Calculated properties

rutile MoO2 in P42/mnm, (110) surface, 9.8 Å film
functional: HISS
magnetic moment per atom: 0.67 μ_B/atom

CoFe2MnNi2 (110) surface in P4/mmm, #123, 5.2 Å film
functional: LDA
magnetic moment per atom: 2.03 μ_B/atom

BaFe2O8P2 in R-3, #148
functional: HSE06
magnetic moment per atom: 0.62 μ_B/atom

Ba3Cu2O5, (010)-oriented film, about 8 Å thick (on the ordered crystal's own axes), with Ca for the outermost Ba
functional: HSEsol
magnetic moment per atom: 0.10 μ_B/atom

NiRu (11-20) surface in P3m1, #156, 3.9 Å film
functional: PBEsol
magnetic moment per atom: 0.32 μ_B/atom

Co4P2Zr (001) surface in P42/mnm, #136, 8.7 Å film
functional: BEEF-vdW
magnetic moment per atom: 0.43 μ_B/atom

As2BaO8V in C2/m, #12
functional: vdW-DF2
magnetic moment per atom: 0.08 μ_B/atom

Al2Fe8Si (001) surface in C2/m, #12, 10.6 Å film
functional: r2SCAN
magnetic moment per atom: 1.68 μ_B/atom

MnPd8V2 in C2/m, #12
functional: r2SCAN+rVV10
magnetic moment per atom: 0.74 μ_B/atom

Mo2CrWMn2Al2 in P-4m2
functional: PBEsol
magnetic moment per atom: 0.46 μ_B/atom

F6KRh, (11-20)-oriented film, about 8 Å thick
functional: r2SCAN
magnetic moment per atom: 0.25 μ_B/atom

FeO6Sb2 (100) surface in P42/mnm, #136, 7.0 Å film
functional: PBEsol
magnetic moment per atom: 0.47 μ_B/atom

Co5Ni2 in C2/m, (001) surface, 10.8 Å film
functional: HSE06
magnetic moment per atom: 1.61 μ_B/atom

BiMoO4 (010) surface in Pnc2, #30, 5.4 Å film
functional: r2SCAN
magnetic moment per atom: 0.16 μ_B/atom

Cl3CrRb (100) surface in C2/c, #15, 12.0 Å film
functional: r2SCAN+rVV10
remark: not the ground state
magnetic moment per atom: 0.80 μ_B/atom

CmO2 (110) surface in Fm-3m, #225, 9.5 Å film
functional: r2SCAN
magnetic moment per atom: 2.00 μ_B/atom

Ag2Cu2O6Te, (010)-oriented film, about 9 Å thick (on the ordered crystal's own axes)
functional: r2SCAN
remark: not the ground state
magnetic moment per atom: 0.18 μ_B/atom

Mn3P in Cmcm, (001) surface, 8.6 Å film
functional: HSE06
remark: not the ground state
magnetic moment per atom: 2.99 μ_B/atom

ScHfCu, (100) film, about 8 Å thick, with Au for the outermost Cu
functional: MGGAC
magnetic moment per atom: 0.10 μ_B/atom

ordered MnAs0.5Sb0.5 in P-6m2, #187
functional: LDA
magnetic moment per atom: 1.56 μ_B/atom

Cu2FeNi (110) surface in P4mm, #99, 3.5 Å film
functional: r2SCAN
magnetic moment per atom: 0.95 μ_B/atom

Pb2TaRuO6 in R-3, (11-20) surface, 11.3 Å film
functional: PBEsol
magnetic moment per atom: 0.10 μ_B/atom

HfAu2Zn, (110) film, about 9 Å thick, with Mn for the outermost Hf
functional: HSE06
magnetic moment per atom: 0.62 μ_B/atom

As4Fe (001) surface in C2/m, #12, 4.6 Å film
functional: HSE06
magnetic moment per atom: 0.39 μ_B/atom

FrVTe2 in C2/c, (001) surface, 8.5 Å film
functional: r2SCAN
magnetic moment per atom: 0.50 μ_B/atom

AlNi5 (10-10) surface in P-62m, #189, 3.7 Å film
functional: r2SCAN
magnetic moment per atom: 0.51 μ_B/atom

FeNi2Pt4 in Immm, #71
functional: PBEsol
magnetic moment per atom: 0.78 μ_B/atom

Pt2Rh, (001)-oriented film, about 12 Å thick, with Ni for the outermost Pt
functional: HSE06
magnetic moment per atom: 0.92 μ_B/atom

Co8Ga4Nb3Ta in Pm-3m, #221
functional: WC
magnetic moment per atom: 0.50 μ_B/atom

AuCoInNi5 in Immm, #71
functional: HSE06
magnetic moment per atom: 0.60 μ_B/atom

CrCsTe2 (11-20) surface in R-3m, #166, 8.3 Å film
functional: PBEsol
magnetic moment per atom: 0.75 μ_B/atom

IrCo5Ni in I4mm, (100) surface, 5.1 Å film
functional: HSE06
remark: doubtful: the cells may differ in a second way, such as a distortion that only some of them made, so their differences needn't come from the stated change
magnetic moment per atom: 1.63 μ_B/atom